Formula, Space group, Functional, Directional harmonic mean hole mass ⟨1/m_h*⟩⁻¹ [m0], Hill-averaged shear modulus G_H [GPa], Isotropic Young's modulus in the Voigt–Reuss–Hill (VRH) scheme [GPa], ν (Hill average)
BiSbTe2Cl2, #6, rVV10, 0.673, 14.22, 36.35, 0.278